{"compound": "solid Pd(C8H8F6NO2)2 (C8H8F6NO2 has SMILES COCCN=C(C=C([O-])C(F)(F)F)C(F)(F)F)", "system": "crystalline molecular solid, P-1, 2 formula units per primitive unit cell, crystallographic disorder removed in the model", "method": "rev-vdW-DF2", "remark": "this method missed its lab check on differences between like compounds; this functional's sublimation energies depend on the pseudopotentials", "ΔH_subl at T = 298 K [kJ mol⁻¹]": 134.5}